Relaxed structures from a DFT study of a C dangling bond (backed by three Si) near the interface of Al2O3 on 4H-SiC(0001)

They can include metastable forms and reference structures, such as a clean host or a free molecule. Learned potentials proposed many of the starting structures, and made any amorphous part.

A reaction's end (Al50C75H4O81Si75), relaxed in r2SCAN:
285
Lattice="11.0974 0 0 -0.4268 11.0892 0 0.2194 0.2714 24.2736" pbc="T T T"
C 8.166 0.779 0.108
C 10.314 3.062 0.219
C 7.301 3.731 0.206
C 4.262 4.42 0.166
C 6.475 6.642 0.225
C 0.428 8.18 0.202
C 5.573 9.607 0.188
C 0.069 0.083 0.299
C 5.164 1.495 0.291
C 2.213 2.292 0.35
C 3.422 7.488 0.284
C 8.676 8.906 0.251
C 2.576 10.423 0.341
C 1.279 5.209 0.377
C 9.447 5.961 0.424
Si 6.47 0.247 0.792
Si 8.587 2.506 0.783
Si 5.591 3.252 0.822
Si 4.729 6.164 0.763
Si 6.881 8.384 0.787
Si 8.985 10.67 0.832
Si 0.441 1.846 0.908
Si 7.716 5.431 0.9
Si 1.697 6.988 0.868
Si 3.921 9.171 0.921
Si 0.865 9.85 0.912
Si 3.504 1.041 0.98
Si 2.632 4.031 0.982
Si 9.902 7.68 0.983
Si 10.693 4.725 1.054
C 6.46 0.283 2.716
C 8.59 2.507 2.72
C 5.592 3.252 2.739
C 4.728 6.208 2.705
C 6.902 8.424 2.71
C 9.023 10.659 2.737
C 3.466 1.041 2.824
C 0.486 1.792 2.783
C 2.608 4.002 2.833
C 7.723 5.455 2.787
C 1.741 6.95 2.775
C 9.871 7.691 2.837
C 3.884 9.183 2.789
C 0.896 9.905 2.788
C 10.707 4.726 2.883
Si 1.751 0.541 3.421
Si 9.857 1.291 3.393
Si 6.881 2.014 3.36
Si 3.907 2.773 3.431
Si 8.985 4.22 3.432
Si 6.009 4.978 3.385
Si 3.04 5.74 3.41
Si 8.151 7.187 3.406
Si 5.181 7.928 3.363
Si 2.179 8.671 3.418
Si 10.284 9.424 3.422
Si 7.309 10.15 3.367
Si 4.339 10.893 3.414
Si 0.905 3.503 3.463
Si 0.051 6.463 3.461
C 1.754 0.542 5.306
C 9.864 1.289 5.292
C 6.876 2.018 5.271
C 3.896 2.765 5.314
C 0.907 3.498 5.335
C 9 4.232 5.318
C 6.014 4.982 5.285
C 3.038 5.728 5.305
C 0.051 6.46 5.336
C 8.152 7.197 5.299
C 5.174 7.934 5.272
C 2.182 8.674 5.307
C 10.289 9.425 5.306
C 7.307 10.151 5.271
C 4.322 10.894 5.299
Si 6.456 0.293 5.913
Si 3.466 1.036 5.927
Si 0.475 1.772 5.938
Si 8.573 2.511 5.928
Si 5.608 3.258 5.92
Si 2.617 4 5.94
Si 10.713 4.73 5.948
Si 7.722 5.473 5.927
Si 4.747 6.216 5.926
Si 1.759 6.95 5.947
Si 9.859 7.697 5.933
Si 6.875 8.43 5.919
Si 3.895 9.166 5.924
Si 0.903 9.905 5.934
Si 9.006 10.653 5.921
C 6.446 0.29 7.798
C 3.464 1.038 7.808
C 0.479 1.77 7.819
C 8.571 2.513 7.817
C 5.611 3.263 7.807
C 2.616 3.996 7.824
C 10.716 4.73 7.828
C 7.733 5.481 7.809
C 4.747 6.217 7.815
C 1.759 6.943 7.83
C 9.863 7.7 7.808
C 6.871 8.431 7.808
C 3.89 9.168 7.817
C 0.907 9.898 7.816
C 9.006 10.654 7.804
Si 8.14 0.784 8.443
Si 5.177 1.535 8.427
Si 2.192 2.27 8.449
Si 10.283 2.996 8.441
Si 4.328 4.49 8.446
Si 9.438 5.981 8.45
Si 8.577 8.927 8.444
Si 10.722 11.127 8.439
Si 7.31 3.772 8.462
Si 1.329 5.218 8.463
Si 6.458 6.704 8.46
Si 3.465 7.444 8.459
Si 0.473 8.171 8.455
Si 5.596 9.658 8.462
Si 2.61 10.406 8.453
C 8.12 0.778 10.337
C 5.176 1.548 10.297
C 10.271 2.984 10.321
C 4.327 4.484 10.341
C 9.455 5.998 10.32
C 6.464 6.701 10.347
C 0.482 8.159 10.348
C 8.573 8.935 10.321
C 10.727 11.114 10.321
C 2.197 2.276 10.357
C 7.319 3.793 10.379
C 1.327 5.202 10.367
C 3.456 7.44 10.357
C 5.585 9.653 10.369
C 2.609 10.418 10.355
Si 0.475 1.759 10.907
Si 8.554 2.499 10.903
Si 5.617 3.262 10.935
Si 10.689 4.725 10.949
Si 8.997 10.654 10.917
Si 6.405 0.294 10.982
Si 3.487 1.059 10.957
Si 2.622 3.999 10.952
Si 7.785 5.539 11.043
Si 4.762 6.216 10.954
Si 1.751 6.916 10.972
Si 9.857 7.72 10.967
Si 6.873 8.422 11.004
Si 3.877 9.162 10.964
Si 0.907 9.879 10.954
H 0.503 1.715 12.382
H 4.728 6.188 12.446
O 10.581 4.669 12.532
O 6.186 0.358 12.613
O 3.626 1.143 12.63
O 8.439 2.436 12.563
O 5.594 3.184 12.606
O 2.765 4.013 12.632
O 1.836 6.871 12.636
O 9.752 7.9 12.62
O 6.912 8.292 12.602
O 3.755 9.257 12.616
O 0.891 9.685 12.598
O 9.08 10.739 12.55
O 8.003 5.709 12.673
Al 4.258 10.834 13.489
Al 3.978 2.881 13.576
Al 8.118 7.441 13.564
Al 6.902 2.354 13.746
Al 9.354 4.123 13.671
Al 2.018 8.497 13.68
Al 10.181 9.445 13.697
Al 9.572 1.059 13.757
Al 2.558 5.438 13.926
O 10.328 2.637 14.148
O 10.507 11.142 14.405
O 7.964 1.03 14.604
O 5.113 1.919 14.634
O 7.736 3.772 14.58
O 8.707 8.922 14.618
O 2.724 10.165 14.599
O 3.924 4.393 14.729
O 2.89 7.101 14.728
O 2.067 1.732 14.841
O 0.479 8.76 14.776
O 1.261 4.585 14.949
Al 1.124 11.1 14.862
Al 0.72 2.835 15.049
O 9.752 5.251 15.056
O 5.179 10.42 15.113
O 7.613 6.838 15.238
Al 7.903 5.145 15.723
Al 6.679 11.183 15.773
Al 0.135 5.528 15.964
Al 3.846 9.623 16.063
Al 8.146 8.398 16.22
Al 4.727 1.419 16.27
Al 4.438 4.42 16.413
Al 2.853 7.181 16.488
O 11.011 2.406 16.637
O 0.987 6.91 16.633
Al 0.392 8.641 16.603
O 0.626 10.711 16.608
O 6.234 4.401 16.695
O 4.542 8.012 16.828
O 2.327 8.903 16.85
O 6.393 1.395 16.869
O 7.367 10.023 16.898
O 3.497 11.132 17.017
O 9.713 8.487 17.139
O 4.052 2.812 17.163
O 8.846 5.059 17.317
O 3.25 5.552 17.264
Al 0.278 0.961 17.564
Al 6.882 2.966 17.633
O 0.322 4.735 17.617
Al 10.031 3.582 17.717
O 7.288 7.46 17.72
Al 1.959 10.474 17.853
O 8.557 2.579 17.965
Al 5.623 7.799 18.221
O 1.883 1.136 18.383
Al 1.855 5.201 18.396
Al 8.63 6.473 18.358
Al 3.3 2.172 18.638
O 0.588 9.084 18.611
O 9.738 11.241 18.588
Al 7.102 10.314 18.677
O 5.523 9.504 18.912
Al 9.899 9.064 18.954
O 10.574 2.677 19.242
O 2.341 3.593 19.206
Al 9.128 1.471 19.348
O 6.259 3.501 19.268
O 9.825 7.239 19.405
O 2.712 10.025 19.357
O 7.41 0.808 19.501
O 4.624 1.252 19.517
O 5.352 6.472 19.522
O 8.184 9.301 19.59
O 1.675 6.457 19.669
Al 4.312 10.538 19.718
O 8.133 5.533 19.777
Al 1.786 8.442 19.82
Al 6.471 5.128 19.952
Al 0.972 2.857 20.093
Al 5.896 2.209 20.47
O 3.362 8.132 20.615
Al 9.43 6.291 20.914
O 10.183 9.643 20.933
O 1.331 1.319 20.983
Al 4.422 6.905 21.066
O 9.558 1.137 21.19
O 0.677 4.179 21.2
Al 1.516 5.816 21.417
Al 8.483 9.18 21.385
Al 10.595 11.301 21.369
O 4.724 3.01 21.491
O 1.351 9.122 21.518
O 4.492 10.318 21.474
O 3.377 5.542 21.635
O 11.028 6.837 21.73
O 8.31 7.416 21.738
O 7.267 2.365 21.76
O 6.494 5.206 21.786
O 5.736 7.889 21.853
O 9.249 4.709 22.023
Al 3.025 9.319 22.036
O 7.247 10.352 21.964
Al 8.21 0.947 22.361
Al 7.646 3.973 22.508
Al -0.006 8.493 22.515
Al 5.734 9.595 22.496
Al 2.125 1.152 22.562
Al 3.959 4.091 22.564
Al 6.896 6.803 22.57
Al 10.83 4.223 22.733
O 0.508 0.498 23.086
O 2.635 2.741 23.11
O 3.528 8.045 23.135
O 9.392 9.221 23.109
O 2.687 10.866 23.101
O 1.216 5.246 23.226
H 5.301 1.768 23.469
H 9.714 6.278 23.61

A reaction's end (Al50C75H4O81Si75), relaxed in r2SCAN:
285
Lattice="11.0974 0 0 -0.4268 11.0892 0 0.2194 0.2714 24.2736" pbc="T T T"
C 8.168 0.784 0.12
C 10.317 3.066 0.219
C 7.304 3.734 0.21
C 4.271 4.425 0.173
C 6.475 6.643 0.221
C 0.428 8.194 0.205
C 5.575 9.615 0.177
C 0.047 0.077 0.292
C 5.164 1.504 0.312
C 3.42 7.5 0.276
C 8.667 8.9 0.259
C 2.578 10.464 0.283
C 2.203 2.323 0.375
C 1.282 5.223 0.374
C 9.45 5.966 0.424
Si 6.475 0.252 0.801
Si 8.596 2.508 0.789
Si 5.598 3.258 0.839
Si 4.73 6.176 0.763
Si 6.881 8.387 0.788
Si 0.448 1.827 0.882
Si 7.721 5.437 0.9
Si 1.693 7.003 0.865
Si 3.913 9.194 0.899
Si 0.863 9.884 0.882
Si 8.989 10.669 0.854
Si 3.482 1.06 0.98
Si 2.628 4.042 1
Si 10.695 4.727 1.05
Si 9.904 7.686 0.986
C 6.46 0.285 2.723
C 8.591 2.51 2.724
C 5.594 3.258 2.747
C 4.727 6.214 2.704
C 6.898 8.427 2.711
C 3.464 1.047 2.825
C 0.483 1.792 2.777
C 2.61 4.014 2.846
C 7.724 5.46 2.787
C 1.742 6.956 2.774
C 9.873 7.695 2.841
C 3.882 9.193 2.774
C 0.906 9.914 2.775
C 9.014 10.656 2.753
C 10.709 4.73 2.881
Si 1.748 0.547 3.417
Si 9.86 1.292 3.393
Si 6.884 2.017 3.364
Si 3.905 2.779 3.434
Si 8.988 4.224 3.432
Si 6.01 4.985 3.387
Si 3.039 5.749 3.414
Si 8.152 7.193 3.406
Si 5.177 7.936 3.357
Si 2.179 8.68 3.41
Si 10.291 9.43 3.417
Si 7.308 10.151 3.376
Si 4.336 10.899 3.411
Si 0.902 3.5 3.46
Si 0.052 6.467 3.46
C 1.754 0.547 5.306
C 9.864 1.292 5.294
C 6.876 2.021 5.274
C 3.896 2.769 5.317
C 0.906 3.501 5.335
C 9.001 4.236 5.318
C 6.014 4.988 5.287
C 3.039 5.734 5.309
C 0.052 6.463 5.336
C 8.152 7.201 5.299
C 5.171 7.94 5.27
C 2.183 8.679 5.304
C 10.293 9.43 5.305
C 7.304 10.153 5.278
C 4.321 10.898 5.299
Si 6.455 0.296 5.915
Si 3.464 1.04 5.927
Si 0.474 1.775 5.938
Si 8.575 2.514 5.928
Si 5.608 3.262 5.921
Si 2.616 4.004 5.939
Si 10.714 4.733 5.947
Si 7.723 5.478 5.926
Si 4.746 6.222 5.926
Si 1.759 6.956 5.947
Si 9.861 7.702 5.93
Si 6.873 8.433 5.92
Si 3.894 9.17 5.923
Si 0.904 9.91 5.933
Si 9.007 10.656 5.92
C 6.445 0.293 7.801
C 3.464 1.041 7.81
C 0.479 1.773 7.822
C 8.571 2.516 7.818
C 5.61 3.267 7.809
C 2.616 4 7.824
C 10.716 4.733 7.829
C 7.734 5.484 7.809
C 4.748 6.222 7.817
C 1.759 6.948 7.831
C 9.863 7.704 7.808
C 6.87 8.433 7.81
C 3.889 9.172 7.819
C 0.908 9.902 7.818
C 9.005 10.656 7.806
Si 8.139 0.786 8.442
Si 5.176 1.538 8.428
Si 2.192 2.273 8.45
Si 10.283 2.999 8.442
Si 4.327 4.494 8.444
Si 9.438 5.984 8.449
Si 8.576 8.93 8.444
Si 10.722 11.13 8.439
Si 7.311 3.775 8.459
Si 1.329 5.222 8.462
Si 6.458 6.707 8.461
Si 3.465 7.448 8.459
Si 0.473 8.175 8.455
Si 5.595 9.66 8.463
Si 2.61 10.41 8.455
C 8.118 0.781 10.339
C 5.176 1.55 10.301
C 10.27 2.986 10.324
C 4.327 4.487 10.341
C 9.455 6 10.321
C 6.465 6.702 10.349
C 8.571 8.937 10.322
C 10.726 11.116 10.323
C 2.197 2.279 10.361
C 7.321 3.796 10.376
C 1.328 5.205 10.367
C 3.455 7.442 10.359
C 0.481 8.162 10.35
C 5.584 9.654 10.37
C 2.609 10.422 10.361
Si 0.474 1.761 10.909
Si 8.552 2.502 10.903
Si 5.62 3.266 10.929
Si 10.69 4.728 10.948
Si 8.995 10.655 10.914
Si 6.404 0.294 10.984
Si 3.487 1.064 10.963
Si 2.623 4.002 10.953
Si 7.786 5.539 11.041
Si 4.762 6.218 10.955
Si 1.75 6.919 10.972
Si 9.856 7.722 10.967
Si 6.872 8.422 11.005
Si 3.876 9.164 10.965
Si 0.905 9.882 10.957
H 0.504 1.714 12.384
H 4.728 6.19 12.447
O 10.587 4.674 12.533
O 9.071 10.739 12.55
O 6.18 0.348 12.616
O 3.63 1.154 12.641
O 8.43 2.443 12.565
O 5.606 3.196 12.601
O 2.771 4.018 12.635
O 1.83 6.872 12.637
O 9.746 7.9 12.622
O 6.909 8.286 12.604
O 3.753 9.255 12.619
O 0.885 9.687 12.603
O 8.009 5.698 12.675
Al 4.248 10.831 13.482
Al 4.007 2.906 13.568
Al 8.116 7.434 13.565
Al 9.35 4.129 13.661
Al 2.006 8.493 13.681
Al 10.167 9.445 13.695
Al 9.565 1.06 13.752
Al 6.903 2.368 13.757
Al 2.55 5.435 13.93
O 10.322 2.638 14.136
O 10.487 11.137 14.408
O 7.962 1.035 14.61
O 5.137 1.954 14.64
O 7.735 3.778 14.595
O 8.697 8.92 14.621
O 2.714 10.156 14.603
O 3.933 4.405 14.731
O 2.876 7.098 14.732
O 0.467 8.763 14.778
O 2.039 1.708 14.874
Al 1.101 11.081 14.871
O 1.262 4.571 14.961
Al 0.703 2.823 15.053
O 9.758 5.25 15.05
O 5.155 10.462 15.136
O 7.615 6.831 15.242
Al 7.934 5.147 15.731
Al 6.686 11.185 15.781
Al 0.133 5.51 15.979
Al 3.825 9.624 16.067
Al 8.144 8.392 16.224
Al 4.74 1.392 16.252
Al 4.44 4.411 16.418
Al 2.84 7.175 16.49
O 10.956 2.403 16.631
O 0.975 6.902 16.637
Al 0.371 8.629 16.605
O 0.588 10.694 16.614
O 6.231 4.396 16.758
O 4.532 8.011 16.824
O 6.399 1.389 16.896
O 2.312 8.896 16.852
O 7.365 10.02 16.902
O 3.472 11.133 17.025
O 4.052 2.791 17.137
O 9.701 8.468 17.153
O 8.881 5.071 17.318
O 3.252 5.547 17.268
Al 0.231 0.957 17.561
O 0.34 4.716 17.636
Al 6.848 2.957 17.691
Al 10.034 3.579 17.749
O 7.289 7.451 17.718
Al 1.92 10.458 17.855
O 8.527 2.631 18.086
Al 5.625 7.783 18.206
O 1.844 1.117 18.375
Al 1.873 5.183 18.41
Al 8.641 6.482 18.361
O 9.656 11.23 18.541
Al 3.279 2.13 18.581
O 0.578 9.077 18.616
Al 7.118 10.316 18.685
O 5.539 9.486 18.889
Al 9.897 9.081 18.979
O 10.631 2.622 19.23
O 2.377 3.572 19.203
Al 9.147 1.467 19.399
O 6.159 3.463 19.356
O 9.822 7.243 19.422
O 2.688 10.014 19.354
O 4.6 1.194 19.474
O 5.356 6.462 19.515
O 7.366 0.816 19.554
O 8.183 9.302 19.612
O 1.689 6.447 19.681
Al 4.304 10.475 19.672
O 8.132 5.511 19.766
Al 1.779 8.427 19.829
Al 6.471 5.118 19.943
Al 1.012 2.842 20.108
Al 5.922 2.048 20.451
O 3.383 8.138 20.598
Al 9.432 6.287 20.923
O 10.204 9.704 20.945
O 1.517 1.37 21.038
Al 4.422 6.896 21.06
O 9.617 1.166 21.199
O 0.676 4.184 21.184
Al 1.504 5.817 21.427
Al 8.515 9.186 21.407
O 4.513 10.334 21.437
Al 11.155 0.265 21.486
O 1.365 9.09 21.518
O 4.423 2.559 21.602
O 3.42 5.473 21.599
O 11.021 6.846 21.735
O 8.281 7.396 21.712
O 7.205 2.34 21.79
O 6.443 5.146 21.782
O 5.728 7.882 21.853
O 9.249 4.69 22.015
Al 3.024 9.335 22.039
O 7.27 10.362 21.967
Al 2.984 1.442 22.122
Al 8.261 0.944 22.38
Al 7.656 3.957 22.518
Al -0.006 8.523 22.529
Al 5.754 9.601 22.485
Al 3.937 4.066 22.614
Al 6.882 6.786 22.568
Al 10.843 4.199 22.733
O 2.751 10.961 23.031
O 0.384 0.35 23.14
O 3.515 8.039 23.12
O 9.365 9.147 23.116
O 2.6 2.818 23.173
O 1.227 5.254 23.218
H 5.359 1.767 23.492
H 9.722 6.286 23.61

A reaction's end (Al50C75H4O81Si75), relaxed in r2SCAN:
285
Lattice="11.0974 0 0 -0.4268 11.0892 0 0.2194 0.2714 24.2736" pbc="T T T"
C 8.171 0.784 0.117
C 5.147 1.514 0.244
C 10.321 3.062 0.207
C 7.307 3.73 0.212
C 4.304 4.439 0.167
C 6.48 6.644 0.229
C 0.431 8.187 0.209
C 5.58 9.614 0.175
C 0.043 0.068 0.297
C 3.426 7.499 0.261
C 8.67 8.894 0.26
C 2.579 10.466 0.277
C 2.194 2.313 0.427
C 1.307 5.196 0.377
C 9.456 5.958 0.421
Si 6.42 0.303 0.743
Si 8.595 2.499 0.788
Si 5.589 3.188 0.813
Si 4.739 6.181 0.777
Si 1.704 6.996 0.85
Si 6.88 8.399 0.793
Si 3.551 1.067 0.945
Si 0.44 1.811 0.906
Si 7.722 5.426 0.904
Si 3.917 9.198 0.886
Si 0.871 9.886 0.883
Si 8.981 10.669 0.86
Si 2.672 4.04 0.996
Si 10.704 4.717 1.045
Si 9.906 7.682 0.992
C 6.461 0.284 2.709
C 8.591 2.509 2.721
C 5.598 3.262 2.746
C 4.73 6.217 2.708
C 6.898 8.426 2.712
C 3.454 1.046 2.813
C 0.473 1.787 2.788
C 2.622 4.01 2.841
C 7.727 5.459 2.786
C 1.744 6.948 2.761
C 9.874 7.691 2.842
C 3.881 9.192 2.764
C 0.904 9.91 2.773
C 9.01 10.652 2.757
C 10.714 4.727 2.874
Si 1.753 0.545 3.413
Si 9.853 1.288 3.398
Si 6.877 2.012 3.354
Si 3.914 2.768 3.428
Si 8.989 4.22 3.428
Si 6.011 4.978 3.384
Si 3.043 5.745 3.413
Si 8.15 7.192 3.406
Si 5.177 7.941 3.355
Si 2.18 8.679 3.401
Si 10.289 9.429 3.417
Si 7.298 10.156 3.37
Si 4.336 10.907 3.396
Si 0.909 3.497 3.455
Si 0.055 6.465 3.456
C 1.752 0.545 5.306
C 9.861 1.291 5.297
C 6.877 2.02 5.272
C 3.897 2.767 5.315
C 0.908 3.5 5.331
C 9.002 4.235 5.316
C 6.016 4.989 5.287
C 3.04 5.733 5.307
C 0.053 6.461 5.333
C 8.152 7.201 5.299
C 5.171 7.941 5.268
C 2.183 8.676 5.299
C 10.292 9.428 5.305
C 7.303 10.152 5.278
C 4.319 10.897 5.293
Si 6.453 0.295 5.909
Si 3.464 1.038 5.922
Si 0.474 1.773 5.935
Si 8.572 2.512 5.927
Si 5.609 3.261 5.916
Si 2.618 4.001 5.936
Si 10.716 4.732 5.944
Si 7.723 5.477 5.924
Si 4.748 6.222 5.923
Si 1.761 6.956 5.944
Si 9.861 7.701 5.928
Si 6.873 8.434 5.918
Si 3.894 9.172 5.918
Si 0.904 9.908 5.929
Si 9.004 10.653 5.919
C 6.444 0.293 7.8
C 3.463 1.041 7.809
C 0.479 1.774 7.821
C 8.571 2.516 7.818
C 5.611 3.267 7.808
C 2.616 4 7.823
C 10.717 4.732 7.828
C 7.734 5.484 7.809
C 4.748 6.222 7.816
C 1.759 6.948 7.829
C 9.863 7.703 7.808
C 6.869 8.433 7.81
C 3.888 9.172 7.817
C 0.908 9.901 7.817
C 9.005 10.656 7.807
Si 8.138 0.787 8.441
Si 5.176 1.538 8.426
Si 2.192 2.273 8.447
Si 10.282 2.999 8.441
Si 4.327 4.494 8.441
Si 9.438 5.984 8.448
Si 8.575 8.93 8.443
Si 10.722 11.13 8.437
Si 7.311 3.775 8.457
Si 1.33 5.222 8.46
Si 6.458 6.707 8.46
Si 3.465 7.448 8.457
Si 0.473 8.175 8.453
Si 5.595 9.66 8.461
Si 2.61 10.411 8.453
C 8.117 0.782 10.339
C 5.175 1.552 10.301
C 10.27 2.988 10.327
C 4.327 4.488 10.339
C 9.456 6.001 10.322
C 8.571 8.937 10.323
C 10.725 11.117 10.322
C 2.197 2.28 10.36
C 7.321 3.797 10.375
C 1.328 5.206 10.367
C 6.465 6.702 10.351
C 3.454 7.443 10.358
C 0.481 8.164 10.351
C 5.583 9.654 10.372
C 2.608 10.424 10.362
Si 0.474 1.762 10.908
Si 8.552 2.503 10.902
Si 5.62 3.268 10.925
Si 2.623 4.004 10.95
Si 8.995 10.657 10.913
Si 6.403 0.295 10.983
Si 3.487 1.067 10.962
Si 10.691 4.73 10.95
Si 7.787 5.539 11.041
Si 4.761 6.218 10.953
Si 1.75 6.92 10.97
Si 9.856 7.723 10.968
Si 6.871 8.422 11.004
Si 3.875 9.165 10.964
Si 0.904 9.884 10.956
H 0.505 1.713 12.383
H 4.724 6.19 12.446
O 10.589 4.683 12.537
O 9.072 10.742 12.549
O 6.178 0.349 12.617
O 3.631 1.16 12.643
O 8.428 2.447 12.566
O 5.608 3.202 12.599
O 2.771 4.022 12.634
O 1.83 6.874 12.637
O 9.746 7.902 12.625
O 6.909 8.286 12.605
O 3.747 9.258 12.621
O 0.882 9.689 12.605
O 8.012 5.697 12.679
Al 4.244 10.835 13.476
Al 4.012 2.917 13.562
Al 8.116 7.437 13.564
Al 9.563 1.066 13.748
Al 9.348 4.136 13.661
Al 2.004 8.499 13.678
Al 10.165 9.451 13.695
Al 6.903 2.375 13.756
Al 2.549 5.444 13.923
O 10.321 2.644 14.131
O 10.482 11.143 14.412
O 7.961 1.04 14.61
O 5.14 1.973 14.643
O 7.735 3.782 14.603
O 8.696 8.925 14.624
O 2.711 10.163 14.607
O 3.933 4.416 14.729
O 2.871 7.107 14.732
O 0.467 8.774 14.788
O 2.035 1.711 14.88
Al 1.094 11.085 14.872
Al 0.701 2.83 15.048
O 1.264 4.578 14.961
O 9.759 5.245 15.07
O 5.148 10.48 15.139
O 7.62 6.834 15.245
Al 7.938 5.151 15.739
Al 6.686 11.189 15.779
Al 0.14 5.516 15.982
Al 3.818 9.638 16.067
Al 4.741 1.4 16.248
Al 8.145 8.395 16.225
Al 4.441 4.418 16.413
Al 2.839 7.186 16.488
O 10.948 2.416 16.626
O 0.979 6.909 16.643
Al 0.368 8.635 16.616
O 0.584 10.707 16.622
O 6.233 4.408 16.761
O 4.531 8.025 16.809
O 6.402 1.395 16.895
O 2.314 8.909 16.868
O 7.358 10.021 16.905
O 3.471 11.147 17.033
O 4.058 2.799 17.141
O 9.695 8.467 17.163
O 8.87 5.075 17.344
O 3.256 5.558 17.269
Al 0.224 0.975 17.562
O 0.342 4.725 17.642
Al 6.858 2.962 17.677
O 7.281 7.458 17.718
Al 10.038 3.585 17.752
Al 1.917 10.485 17.851
O 8.532 2.635 18.096
Al 5.618 7.802 18.19
O 1.837 1.151 18.374
Al 1.878 5.19 18.41
Al 8.615 6.485 18.381
O 9.653 11.23 18.537
Al 3.29 2.143 18.589
O 0.568 9.065 18.613
Al 7.111 10.318 18.688
O 5.524 9.498 18.887
Al 9.891 9.088 18.986
O 10.646 2.617 19.225
O 2.388 3.588 19.211
O 6.149 3.453 19.334
Al 9.155 1.467 19.405
O 9.811 7.229 19.441
O 2.64 10.072 19.376
O 4.591 1.198 19.507
O 5.339 6.482 19.497
O 7.364 0.819 19.551
O 8.175 9.298 19.615
O 1.702 6.448 19.697
Al 4.278 10.466 19.687
O 8.064 5.535 19.798
Al 1.773 8.447 19.825
Al 6.412 5.109 19.907
Al 1.034 2.816 20.103
Al 5.963 2.029 20.435
O 3.405 8.213 20.547
Al 9.412 6.284 20.933
O 10.209 9.704 20.936
Al 4.423 6.973 21.029
O 1.582 1.381 21.065
O 9.642 1.164 21.192
O 0.671 4.155 21.196
Al 1.529 5.792 21.417
Al 8.519 9.189 21.413
O 4.505 10.363 21.45
Al 11.188 0.268 21.488
O 1.358 9.029 21.526
O 4.467 2.663 21.593
O 3.489 5.526 21.582
O 7.251 2.343 21.744
O 8.261 7.382 21.722
O 6.267 5.059 21.81
O 11.02 6.775 21.786
O 5.736 7.909 21.84
O 9.191 4.691 21.993
O 7.28 10.371 21.961
Al 3.126 1.487 22.127
Al 3.007 9.362 22.051
Al 8.282 0.946 22.388
Al 7.644 3.911 22.537
Al 4.455 4.285 22.491
Al 5.754 9.64 22.495
Al 6.86 6.811 22.591
Al -0.009 8.496 22.553
Al 10.767 4.221 22.717
H 1.941 3.636 23
O 2.707 10.973 23.019
O 0.323 0.316 23.147
O 3.516 8.039 23.097
O 9.363 9.113 23.113
O 2.456 2.792 23.193
O 1.31 5.117 23.204
H 9.714 6.295 23.607
